crystal	space group	system	method	remark	result
O adatom on a freestanding 1T-phase SnS<sub>2</sub> monolayer	-	-	r2SCAN+rVV10	the same atoms are lower as another defect; such values missed their lab check	transition level above valence band (+2/0) -0.02 eV; transition level below conduction band (+2/0) 1.98 eV; transition level relative to the vacuum level (+2/0) -7.14 eV
diamond (carbon)	-	Co<sub>C</sub> defect, in its lowest form at each charge	HSE06	-	transition level above valence band (+1/0) 1.88 eV; pressure coefficient of the transition level's height above the valence band (+1/0) 3 meV/GPa; pressure coefficient of the transition level's depth below the conduction band (+1/0) 2 meV/GPa
monoclinic ScAl<sub>7</sub>N<sub>8</sub>	Cm, #8	As<sub>i</sub> defect, an ordered alloy	r2SCAN with HSE06 band edges	a lower state may be missing; the guest may have taken a host atom's site; the host's gap may be too narrow	transition level above valence band (-1/-3) 4.81 eV; transition level below conduction band (-1/-3) 0.54 eV
extra lanthanum atom in amorphous hydrogenated silicon carbide (a-SiC:H) with H content of 42%	-	mean over cells' lowest sites	HSE06 on r2SCAN geometries	not checked against measurements; the glass is a bond-switching model	transition level above valence band (+3/+1) 0.56 eV
3C-silicon carbide	-	Gd<sub>C</sub> defect	HSE06	a less sure level; a charge may not be stable; not checked against measurements; 4f levels left out	transition level above valence band (+4/+3) 0.23 eV; transition level below conduction band (+4/+3) 2.00 eV
monoclinic InGaZnO<sub>4</sub> (IGZO)	P2/m, #10	N<sub>O</sub> defect, with its cations ordered, on the O site with 2 Ga + 2 Zn neighbours at a mean 1.99 Å, net spin 2 μB at charge +1 and 1 μB at charge 0, in a metastable form at charge 0	r²SCAN	one charge is never the lowest (negative U); this method missed its lab check	transition level above valence band (+1/0) 0.16 eV; transition level below conduction band (+1/0) 1.63 eV
sinoite (disilicon dinitride oxide)	-	Cr<sub>Si</sub> defect	DD-RSH-CAM	less sure for a partly filled d or f shell; a charge may not be stable; the carriers may be the host's own; the host's gap may be too wide; this method missed its lab check	transition level above valence band (+2/+1) 0.20 eV; transition level below conduction band (+2/+1) 7.91 eV
orthorhombic ZrO<sub>2</sub> (zirconia)	Pca2<sub>1</sub>, #29	Ti<sub>i</sub> defect	DD-RSH-CAM	a lower state may be missing; less sure for a partly filled d or f shell; this method missed its lab check	transition level above valence band (+4/+3) 3.36 eV; transition level below conduction band (+4/+3) 3.11 eV; transition level above valence band (+3/+2) 4.30 eV; transition level below conduction band (+3/+2) 2.17 eV
alpha-alumina	R-3c, #167	Co<sub>i</sub> defect, net spin 0 μB at charge +3 and 1 μB at charge +2, in a metastable form at charge +2	HSE06	-	transition level above valence band (+3/+2) 2.21 eV; transition level below conduction band (+3/+2) 5.91 eV
CuAu-ordered GaAlAs2	P-4m2	Mg on Ga's site, an ordered alloy	DD-RSH-CAM + a hydrogenic model with r2SCAN's band mass	this method missed its lab check	transition level above valence band (0/-1) 0.04 eV; transition level below conduction band (0/-1) 1.99 eV
an adatom of Sb on free-standing monolayer 2H-WS2	-	-	HSE06	the carrier is lower when delocalised; such values missed their lab check	transition level above valence band (0/-1) 2.71 eV; transition level below conduction band (0/-1) -0.35 eV; transition level relative to the vacuum level (0/-1) -3.40 eV
adatom of H on free-standing monolayer MoS2 (2H) under 2% biaxial compression	-	-	r2SCAN+rVV10 + SOC	such values missed their lab check	transition level above valence band (+1/0) 0.92 eV; transition level below conduction band (+1/0) 1.00 eV; transition level relative to the vacuum level (+1/0) -5.11 eV; transition level above valence band (0/-1) 1.74 eV; transition level below conduction band (0/-1) 0.18 eV; transition level relative to the vacuum level (0/-1) -4.29 eV
interstitial Cu in amorphous TiO<sub>2</sub>	-	mean over cells' lowest sites	PBEsol on r2SCAN geometries	not checked against measurements; a learned potential made the glass	transition level above valence band (+2/+1) 1.37 eV
MgO	Fm-3m	S on O's site, in its lowest form at each charge	HSE06	not checked against measurements	transition level above valence band (+2/+1) 0.46 eV; pressure coefficient of the transition level's height above the valence band (+2/+1) -32 meV/GPa; pressure coefficient of the transition level's depth below the conduction band (+2/+1) 96 meV/GPa
α-quartz SiO2	P3221	N on O's site next to P on Si's site, in its lowest form at each charge	DD-r2SCAN	not checked against measurements	transition level above valence band (+1/0) 3.45 eV; pressure coefficient of the transition level's height above the valence band (+1/0) 25 meV/GPa; pressure coefficient of the transition level's depth below the conduction band (+1/0) 104 meV/GPa
zinc-blende aluminum phosphide	-	Ru<sub>i</sub> defect	r2SCAN with HSE06 band edges	a lower state may be missing; less sure for a partly filled d or f shell	transition level above valence band (+2/+1) 0.93 eV; transition level below conduction band (+2/+1) 1.35 eV; transition level above valence band (+1/0) 1.45 eV; transition level below conduction band (+1/0) 0.84 eV
N on Se's site in free-standing monolayer 1T-SnSe2	-	-	rev-vdW-DF2	such values missed their lab check	transition level above valence band (0/-1) 0.49 eV; transition level below conduction band (0/-1) 0.23 eV; transition level relative to the vacuum level (0/-1) -5.69 eV
interstitial Mg in a-SiCN:H with 39 at.% H	-	mean over cells' lowest sites	DD-PBE0 on r2SCAN geometries	not checked against measurements; the glass is a bond-switching model	transition level above valence band (+2/0) 2.37 eV
monoclinic HfZrO<sub>4</sub> (HZO)	P2<sub>1</sub>, #4	S<sub>O</sub> defect, an ordered alloy, on the 2a site with 2 Zr + 1 Hf + 1 O neighbours at a mean 2.21 Å	G0W0 from r2SCAN + r2SCAN relaxation energies	the host's gap may be too narrow; not converged with the cell's size; not checked against measurements	transition level above valence band (+2/0) 1.92 eV
HfO2	Pca21	Re on Hf's site	r2SCAN with HSE06 band edges	spin-orbit coupling matters here, and is left out; less sure for a partly filled d or f shell; the host's gap may be too narrow	transition level above valence band (+3/+2) 1.54 eV; transition level below conduction band (+3/+2) 4.55 eV; transition level above valence band (+2/+1) 1.81 eV; transition level below conduction band (+2/+1) 4.27 eV; transition level above valence band (+1/0) 3.00 eV; transition level below conduction band (+1/0) 3.08 eV
Ge at the Sn site of monolayer SnSe in its puckered, phosphorene-type phase (free-standing)	-	-	r2SCAN+rVV10	the carrier is lower when delocalised; an unsure charge correction; such values missed their lab check	transition level above valence band (+2/0) -0.43 eV; transition level below conduction band (+2/0) 1.82 eV; transition level relative to the vacuum level (+2/0) -5.08 eV
tetragonal GeSi<sub>3</sub>	P-4m2, #115	Ta<sub>i</sub> defect, an ordered alloy	HSE06	a lower state may be missing; spin-orbit coupling matters here, and is left out; less sure for a partly filled d or f shell; a charge may not be stable; this method missed its lab check	transition level above valence band (+2/+1) 0.26 eV; transition level below conduction band (+2/+1) 0.66 eV
rhombohedral aluminum fluoride	-	Mo<sub>i</sub> defect	DD-RSH-CAM	a lower state may be missing; less sure for a partly filled d or f shell; the host's gap may be too wide; this method missed its lab check	transition level above valence band (+3/+2) 7.70 eV; transition level below conduction band (+3/+2) 7.81 eV; transition level above valence band (+2/+1) 9.73 eV; transition level below conduction band (+2/+1) 5.78 eV; transition level above valence band (+1/0) 10.68 eV; transition level below conduction band (+1/0) 4.84 eV
wurtzite aluminum nitride	-	Hg<sub>Al</sub> defect, in its lowest form at each charge	r²SCAN	not checked against measurements	transition level above valence band (+1/0) 0.21 eV; pressure coefficient of the transition level's height above the valence band (+1/0) -1 meV/GPa; pressure coefficient of the transition level's depth below the conduction band (+1/0) 43 meV/GPa
zinc-blende GaAs	F-43m	interstitial O	DD-RSH-CAM	a lower state may be missing; spin-orbit coupling matters here, and is left out; this method missed its lab check	transition level above valence band (0/-2) 1.23 eV; transition level below conduction band (0/-2) 0.34 eV
P adsorbed on free-standing single-layer h-BN	-	-	r2SCAN+rVV10 + SOC	such values missed their lab check	transition level above valence band (+1/0) 0.31 eV; transition level relative to the vacuum level (+1/0) -5.73 eV; transition level above valence band (0/-1) 3.52 eV; transition level relative to the vacuum level (0/-1) -2.52 eV
cubic Dy<sub>2</sub>O<sub>3</sub> (dysprosium oxide)	Ia-3, #206	As<sub>O</sub> defect	DD-RSH-CAM	the host's gap may be too wide; this method missed its lab check; 4f levels left out	transition level above valence band (+3/+1) 3.00 eV; transition level below conduction band (+3/+1) 3.73 eV; transition level above valence band (+1/-1) 4.38 eV; transition level below conduction band (+1/-1) 2.36 eV
zinc-blende gallium phosphide	-	(V<sub>Ga</sub> + V<sub>P</sub>) complex, in its lowest form at each charge	HSE06	not checked against measurements	transition level above valence band (+1/0) 0.38 eV; pressure coefficient of the transition level's height above the valence band (+1/0) -23 meV/GPa; pressure coefficient of the transition level's depth below the conduction band (+1/0) 3 meV/GPa
GeAsSe	Pnna	interstitial P	DD-RSH-CAM	a lower state may be missing; the guest may have taken a host atom's site; this method missed its lab check	transition level above valence band (+3/+2) 0.30 eV; transition level below conduction band (+3/+2) 2.18 eV; transition level above valence band (+2/+1) 0.65 eV; transition level below conduction band (+2/+1) 1.83 eV
V_Se in free-standing phosphorene-like (puckered) monolayer GeSe	-	-	rev-vdW-DF2	an unsure charge correction; such values missed their lab check	transition level above valence band (-1/-2) 1.13 eV; transition level below conduction band (-1/-2) 0.05 eV; transition level relative to the vacuum level (-1/-2) -3.58 eV
interstitially incorporated In in H-containing amorphous SiOCN (11% H)	-	mean over cells' lowest sites	DD-PBE0 on r2SCAN geometries	not checked against measurements; the glass is a bond-switching model	transition level above valence band (+1/0) 4.74 eV
wurtzite BeO	P63mc	In on Be's site	G0W0 from r2SCAN + r2SCAN relaxation energies	an unsure finite-size correction; the host's gap may be too narrow; not converged with the cell's size; not checked against measurements	transition level above valence band (-1/-3) 9.98 eV